Computed values

With HSE06, with the vacuum from r²SCAN+rVV10, we obtain for the (102) surface plane of Cu1 N1 Te1 Th1 (space group P4/nmm) an ionization energy I from DFT-HSE06 of 4.32 eV and a HSE06 electron affinity of 2.50 eV. With HSE06, with the vacuum from r²SCAN+rVV10, we obtain for the (110) surface of zinc-blende AlP (space group F-43m) an ionization energy I from DFT-HSE06 of 6.20 eV and a HSE06 electron affinity of 3.92 eV. Calculations on the (101) surface plane of Cd1 Cu2 I4 (space group I-42m) with HSE06, with the vacuum from r²SCAN+rVV10 yield an ionization energy I from DFT-HSE06 of 6.06 eV and a HSE06 electron affinity of the most stable surface of 3.37 eV. Calculations on the (0001) surface plane of Ge1 O3 Pb1 (space group R-3) with HSE06, with the vacuum from r²SCAN+rVV10 yield an ionization energy I from DFT-HSE06 of 5.13 eV and a HSE06 electron affinity of the most stable surface of 1.34 eV.